First-principles data

Compound & Space group & System & Method & Distance from Ga to O (the 3 nearest O) [Å] & Stretching force constant between Ga and O (the 3 nearest O) [eV/Å²] & Distance from Ga to O (the 4th to 5th nearest O) [Å] & Stretching force constant between Ga and O (the 4th to 5th nearest O) [eV/Å²] \\
\hline
GaInO$_4$Zn & R3m, #160 & assuming an ordered atomic arrangement & HSE06 & 1.91 & 7.0 & 1.96 & 4.8 \\